DFT results

| crystal | space group | lab value | theory | crystal density [g/cc] | energy above the lowest-energy combination of other phases [meV per atom] | cohesive energy E_c [eV per atom] | DOS at E_F [per eV per atom] |
|---|---|---|---|---|---|---|---|
| TiV2O5 | C2/c, #15 | density = 4.536 g/cm³ (berdesinskiite, from X-ray cell) | PBE | 4.53 | 38 | 6.49 | 0.50 |